* AlTiMg2 (P4/mmm, no. 123): r²SCAN+SOC electronic DOS in a window of about ±0.2 eV centered on the Fermi energy 0.544 states/eV per atom
* Ba2HfS4 (I4/mmm), -1.5% biaxial strain in the (001) plane: HISS+SOC calculated band gap 2.0 eV
* GaInAsSb (P4mm, no. 99), (001) biaxial strain, ε = +1.5%: optPBE-vdW calculated band gap 0.0 eV
* Hg3CdH4Br4 (P1, no. 1): WC (remark: doubtful: it includes the strain energy of another functional's geometry) formation enthalpy -0.4 eV per atom
* Zn2GaLa2Ge (P-6m2, no. 187): DFT (PBEsol) (remark: without LO-TO splitting) highest phonon wavenumber at q = 0 (without LO–TO splitting) 235 cm^-1
* BaO3 (Aea2, no. 41): AM05 average high-frequency dielectric constant 3.165, direction-averaged n(0) 1.779
* PdNbZr2 (P4/mmm, no. 123): MACE-MPA-0 (machine-learned potential) formation enthalpy -0.4 eV per atom
* FrRbK2OI2 (I4mm): hybrid DFT (HSE06) cell volume per atom 41 A^3/atom
* monoclinic NiP2 (C2/c, no. 15), (010) biaxial strain, ε = -1.5%: PBEsol+DMFT long-time d-shell moment in the paramagnet (maximum over sites) 0.018 μB, max. instantaneous d moment 0.949 μB
* Cr3Si-type PtTi3, +1.5% shear deformation between [001] and [110]: TM electronic DOS in a window of about ±0.2 eV centered on the Fermi energy 1.226 states/eV per atom, strain energy per atom 0.532 meV/atom, shear stress τ 0.815 GPa
* NiAuO2 (R-3m, no. 166): HISS (remark: doubtful: the cell isn't fully relaxed) magnetization M 0.4 μB/atom
* MgCd2SeTe2 (Cm, no. 8): PET-MAD-S 1.6 (machine-learned potential) (remark: without LO-TO splitting) highest phonon wavenumber at q = 0 (without LO–TO splitting) 276 cm^-1
* BaAlBSnO6 (R3): vdW-DF2 formation enthalpy -2.7 eV per atom
* AuZr2Hf (P4/mmm, no. 123): HISS cell volume per atom 22 A^3/atom
* RhWO4 (Cmmm, no. 65): PET-OMat-S (machine-learned potential) (remark: doubtful: it relaxed to a cell whose proportions differ from the given one's by over 8%) cell volume per atom 11 A^3/atom
* GaCd2CuS4 (I-4, no. 82): DFT (PBEsol) (remark: doubtful) average high-frequency dielectric constant 7.955, direction-averaged n(0) 2.821